Calculated properties

* unsupported 6-cation-layer (001) slab cleaved from ferroelectric o-HfO2 (Pca21), polar axis c, 1×2 cell, with 2 × (OH⁻ added on the positive face and H⁺ added on the negative face), doped with 1 Nb for Hf and 1 N for O per 52 Å² cell, dopants in the outermost cation layer at the polarization's negative face: PBEsol on r2SCAN+rVV10 geometries (remark: not checked against measurements) solution energy (taking up monoclinic NbON and giving off monoclinic HfO2) -0.523 eV per Nb